Calculated properties

With HISS, we obtain for interstitial C in zinc-blende GaAs [F-43m] (net spin 2 μB at charge 0 and 1 μB at charge -1) (remark: the spin is unsure; one vibration describes it poorly; such values missed their lab check) a Huang–Rhys factor in charge state 0, starting from the geometry of charge state -1 of 46, an effective phonon frequency ħΩ for charge state 0 in the 0/-1 configuration coordinate diagram of 9 meV, a Huang–Rhys factor in charge state -1, starting from the geometry of charge state 0 of 30, an effective phonon frequency ħΩ for charge state -1 in the 0/-1 configuration coordinate diagram of 16 meV and a free-to-bound emission linewidth at 0 K (hole capture in charge state -1) of 0.15 eV.

With HISS, we obtain for a vacancy on the In sublattice paired with a Ga atom occupying an In lattice site in bixbyite indium(III) oxide [#206] (on In bonded to 6 O at 2.19 Å on average and In bonded to 6 O at 2.19 Å on average, magnetization 0 μB per cell at charge -1 and 1 μB per cell at charge -2, not the lowest-energy form at charge -1) (remark: a lower electronic state was found; one charge is never the lowest (negative U); one vibration describes it poorly; such values missed their lab check) a Huang–Rhys factor in charge state -1, starting from the geometry of charge state -2 of 62, an effective phonon frequency ħΩ for charge state -1 in the -1/-2 configuration coordinate diagram of 59 meV and an effective phonon frequency ħΩ for charge state -2 in the -1/-2 configuration coordinate diagram of 30 meV.

Calculations on a vacancy on the Si sublattice in zirconium orthosilicate (ZrSiO4) [#141] (total magnetic moment 0 μB for q = -2 and 1 μB for q = -3, metastable configuration at q = -2) with r²SCAN (remark: one charge is never the lowest (negative U); a lower electronic state was found; one vibration describes it poorly; such values missed their lab check) yield a Huang–Rhys factor in charge state -2, starting from the geometry of charge state -3 of 25, an effective phonon frequency ħΩ for charge state -2 in the -2/-3 configuration coordinate diagram of 39 meV, a Huang–Rhys factor in charge state -3, starting from the geometry of charge state -2 of 130 and an effective phonon frequency ħΩ for charge state -3 in the -2/-3 configuration coordinate diagram of 35 meV.

With r²SCAN, we obtain for a Se atom occupying an O lattice site in β-gallium(III) oxide (at the O site with 3 Ga neighbors (average distance 1.91 Å), spin moment 0 μB in the +2 charge state and 1 μB in the +1 charge state) (remark: a lower electronic state was found; one charge is never the lowest (negative U); one vibration describes it poorly; such values missed their lab check) a Huang–Rhys factor in charge state +2, starting from the geometry of charge state +1 of 30, an effective phonon frequency ħΩ for charge state +2 in the +2/+1 configuration coordinate diagram of 49 meV and an effective phonon frequency ħΩ for charge state +1 in the +2/+1 configuration coordinate diagram of 31 meV.

With HISS, we obtain for a N atom occupying an O lattice site paired with a Li atom occupying a Zn lattice site in IGZO (InGaZnO4) [#10] (cation-ordered model, O sublattice site surrounded by 2 Ga + 2 Zn at 2.03 Å on average, spin moment 2 μB at charge +2 and 1 μB at charge +1, higher-energy local minimum at charge +1) (remark: one charge is never the lowest (negative U); one vibration describes it poorly; such values missed their lab check) a Huang–Rhys factor in charge state +2, starting from the geometry of charge state +1 of 72, an effective phonon frequency ħΩ for charge state +2 in the +2/+1 configuration coordinate diagram of 21 meV, a Huang–Rhys factor in charge state +1, starting from the geometry of charge state +2 of 49, an effective phonon frequency ħΩ for charge state +1 in the +2/+1 configuration coordinate diagram of 30 meV and an emission FWHM at 0 K for electron capture in charge state +2 of 0.45 eV.

Calculations on the F interstitial paired with a vacancy in diamond-cubic germanium [#227] (net spin moment: 2 μB for charge -1, 1 μB for charge -2) with DD-r2SCAN (remark: the spin is unsure; one vibration describes it poorly; from an extrapolated curve; such values missed their lab check) yield a Huang–Rhys factor in charge state -2, starting from the geometry of charge state -1 of 21.

With DD-r2SCAN, we obtain for interstitial B in c-boron nitride (net spin moment: 0 μB for charge +3, 1 μB for charge +2) (remark: one charge is never the lowest (negative U); one vibration describes it poorly; from an extrapolated curve; such values missed their lab check) a Huang–Rhys factor in charge state +2, starting from the geometry of charge state +3 of 35.

With r²SCAN, we obtain for the N interstitial in monoclinic zirconium dioxide (net spin moment: 0 μB for charge -1, 1 μB for charge -2) (remark: a lower electronic state was found; one charge is never the lowest (negative U); one vibration describes it poorly; from an extrapolated curve; such values missed their lab check) a Huang–Rhys factor in charge state -2, starting from the geometry of charge state -1 of 76.

Calculations on a vacancy on the O sublattice paired with a C atom occupying a Si lattice site in alpha-quartz silicon dioxide [#154] (total magnetic moment 1 μB for q = +1 and 0 μB for q = 0, metastable configuration at q = +1) with HSE (remark: one charge is never the lowest (negative U); one vibration describes it poorly; such values missed their lab check) yield a Huang–Rhys factor in charge state +1, starting from the geometry of charge state 0 of 140, an effective phonon frequency ħΩ for charge state +1 in the +1/0 configuration coordinate diagram of 21 meV, a Huang–Rhys factor in charge state 0, starting from the geometry of charge state +1 of 82, an effective phonon frequency ħΩ for charge state 0 in the +1/0 configuration coordinate diagram of 35 meV and an emission FWHM at 0 K for electron capture in charge state +1 of 0.50 eV.

With HISS, we obtain for Zn on Al's site next to interstitial H in alpha-Al2O3 [R-3c] (net spin 0 μB at charge 0 and 1 μB at charge -1, in a metastable form at charge 0) (remark: one charge is never the lowest (negative U); one vibration describes it poorly; from an extrapolated curve; such values missed their lab check) a Huang–Rhys factor in charge state -1, starting from the geometry of charge state 0 of 71.

Calculations on a P atom occupying an O lattice site in wurtzite zinc(II) oxide (total magnetic moment 0 μB for q = +3 and 1 μB for q = +2, metastable configuration at q = +3) with HSE (remark: the same atoms are lower as another defect; a lower electronic state was found; it has rearranged away from the named sites; one charge is never the lowest (negative U); one vibration describes it poorly; such values missed their lab check) yield a Huang–Rhys factor in charge state +3, starting from the geometry of charge state +2 of 58, an effective phonon frequency ħΩ for charge state +3 in the +3/+2 configuration coordinate diagram of 42 meV and an effective phonon frequency ħΩ for charge state +2 in the +3/+2 configuration coordinate diagram of 27 meV.

Calculations on a P atom occupying an Al lattice site in 2H-aluminum nitride (total magnetic moment 1 μB for q = +1 and 0 μB for q = 0, metastable configuration at q = 0) with HISS (remark: one charge is never the lowest (negative U); one vibration describes it poorly; such values missed their lab check) yield a Huang–Rhys factor in charge state +1, starting from the geometry of charge state 0 of 38, an effective phonon frequency ħΩ for charge state +1 in the +1/0 configuration coordinate diagram of 54 meV, a Huang–Rhys factor in charge state 0, starting from the geometry of charge state +1 of 53, an effective phonon frequency ħΩ for charge state 0 in the +1/0 configuration coordinate diagram of 45 meV and a free-to-bound emission linewidth at 0 K (hole capture in charge state 0) of 0.55 eV.

Calculations on an O atom occupying a C lattice site paired with a N atom occupying a C lattice site in 4H-silicon carbide (hexagonal and quasi-cubic C sites, net spin 0 μB at charge +1 and 1 μB at charge 0, metastable configuration at charge +1) with HISS (remark: one charge is never the lowest (negative U); one vibration describes it poorly; from an extrapolated curve; such values missed their lab check) yield a Huang–Rhys factor in charge state 0, starting from the geometry of charge state +1 of 27.

With HSE, we obtain for a Sb substitutional paired with an As substitutional in diamond cubic silicon (net spin moment: 1 μB for charge +1, 0 μB for charge 0) (remark: it has rearranged away from the named sites; the pair isn't bound at some charges; one vibration describes it poorly; from an extrapolated curve; such values missed their lab check) a Huang–Rhys factor in charge state 0, starting from the geometry of charge state +1 of 24.

Calculations on a Lu atom occupying a Hf lattice site paired with an In atom occupying a Hf lattice site in m-hafnia (net spin moment: 0 μB for charge 0, 1 μB for charge -1) with r²SCAN (remark: one charge is never the lowest (negative U); one vibration describes it poorly; from an extrapolated curve; such values missed their lab check) yield a Huang–Rhys factor in charge state 0, starting from the geometry of charge state -1 of 41.

Calculations on a vacancy on the N sublattice paired with a P atom occupying a Si lattice site in beta-silicon nitride (at the N site with 3 Si neighbors (average distance 1.74 Å), spin moment 0 μB in the +2 charge state and 1 μB in the +1 charge state) with HISS (remark: one charge is never the lowest (negative U); one vibration describes it poorly; such values missed their lab check) yield a Huang–Rhys factor in charge state +2, starting from the geometry of charge state +1 of 41, an effective phonon frequency ħΩ for charge state +2 in the +2/+1 configuration coordinate diagram of 48 meV, a Huang–Rhys factor in charge state +1, starting from the geometry of charge state +2 of 27, an effective phonon frequency ħΩ for charge state +1 in the +2/+1 configuration coordinate diagram of 32 meV and an emission FWHM at 0 K for electron capture in charge state +2 of 0.41 eV.

Calculations on the H interstitial in copper(I) oxide (Cu2O) [#224] (total magnetic moment 1 μB for q = 0 and 0 μB for q = -1, metastable configuration at q = 0) with DD-r2SCAN (remark: one vibration describes it poorly; from an extrapolated curve; such values missed their lab check) yield a Huang–Rhys factor in charge state 0, starting from the geometry of charge state -1 of 21.

Calculations on a vacancy on the Se sublattice in zinc-blende ZnSe (net spin moment: 0 μB for charge +2, 1 μB for charge +1) with r²SCAN (remark: one charge is never the lowest (negative U); one vibration describes it poorly; from an extrapolated curve; such values missed their lab check) yield a Huang–Rhys factor in charge state +1, starting from the geometry of charge state +2 of 69.

With HISS, we obtain for a Co atom occupying a La lattice site in hexagonal lanthana (total magnetic moment 3 μB for q = -1 and 2 μB for q = -2, metastable configuration at q = -2) (remark: it has rearranged away from the named sites; one vibration describes it poorly; such values missed their lab check) a Huang–Rhys factor in charge state -1, starting from the geometry of charge state -2 of 47, an effective phonon frequency ħΩ for charge state -1 in the -1/-2 configuration coordinate diagram of 35 meV and an effective phonon frequency ħΩ for charge state -2 in the -1/-2 configuration coordinate diagram of 18 meV.

Calculations on N on O's site in MgO [Fm-3m] (net spin 0 μB at charge +3 and 1 μB at charge +2) with DD-r2SCAN (remark: it has rearranged away from the named sites; a lower electronic state was found; one charge is never the lowest (negative U); one vibration describes it poorly; such values missed their lab check) yield a Huang–Rhys factor in charge state +3, starting from the geometry of charge state +2 of 32, an effective phonon frequency ħΩ for charge state +3 in the +3/+2 configuration coordinate diagram of 76 meV, a Huang–Rhys factor in charge state +2, starting from the geometry of charge state +3 of 110 and an effective phonon frequency ħΩ for charge state +2 in the +3/+2 configuration coordinate diagram of 43 meV.

With HISS, we obtain for interstitial H in α-quartz GeO2 [P3121] (net spin 1 μB at charge 0 and 0 μB at charge -1) (remark: one charge is never the lowest (negative U); one vibration describes it poorly; such values missed their lab check) a Huang–Rhys factor in charge state 0, starting from the geometry of charge state -1 of 150, an effective phonon frequency ħΩ for charge state 0 in the 0/-1 configuration coordinate diagram of 18 meV, a Huang–Rhys factor in charge state -1, starting from the geometry of charge state 0 of 70, an effective phonon frequency ħΩ for charge state -1 in the 0/-1 configuration coordinate diagram of 26 meV and a free-to-bound emission linewidth at 0 K (hole capture in charge state -1) of 0.54 eV.

With r²SCAN, we obtain for the H interstitial paired with a C atom occupying an O lattice site in HZO (HfZrO4) [#7] (1Hf+2Zr-coordinated O site (mean 2.11 Å), net spin polarization 0 μB in the +1 charge state and 1 μB in the 0 charge state) (remark: a lower electronic state was found; one charge is never the lowest (negative U); one vibration describes it poorly; from an extrapolated curve; such values missed their lab check) a Huang–Rhys factor in charge state 0, starting from the geometry of charge state +1 of 81.

Calculations on a P atom occupying a S lattice site in cubic zinc sulphide (net spin moment: 0 μB for charge +1, 1 μB for charge 0) with r²SCAN (remark: the spin is unsure; one charge would lose its carrier to a band; one vibration describes it poorly; from an extrapolated curve; such values missed their lab check) yield a Huang–Rhys factor in charge state +1, starting from the geometry of charge state 0 of 8.5.

With r²SCAN, we obtain for C on O's site in rutile SnO2 [P42/mnm] (net spin 1 μB at charge +3 and 0 μB at charge +2) (remark: it has rearranged away from the named sites; the same atoms are lower as another defect; one vibration describes it poorly; such values missed their lab check) a Huang–Rhys factor in charge state +3, starting from the geometry of charge state +2 of 40, an effective phonon frequency ħΩ for charge state +3 in the +3/+2 configuration coordinate diagram of 46 meV and an effective phonon frequency ħΩ for charge state +2 in the +3/+2 configuration coordinate diagram of 21 meV.